First-principles data

Mn2Ge(10-10) (space group P63/mmc, hexagonal) (film 14.2 angstroms in thickness) was studied in r2SCAN meta-GGA, where its total magnetic moment per atom equals 2.07 μ_B/atom.

A (101) thin film of Ti3RuZn2 (approx. thickness: 9 Å, orientation: {310} (parent cubic basis), substitution: Zr for outermost Ti) was studied in HSE06 hybrid DFT, where its total magnetic moment per atom equals 0.16 μ_B/atom.